compound	space group	functional	V/N [Å3/atom]
Pt2LaP2	I4/mmm	DFT-r2SCAN	18.0